Simulation summary

cubic ScIrSn (space group F4̄3m) by GGA-PBEsol => K_0 128 GPa
trigonal Co₂Ge₂Si (space group P3̄m1) by MS2 => DOS within ~0.2 eV of E_F 0.456 states/eV per atom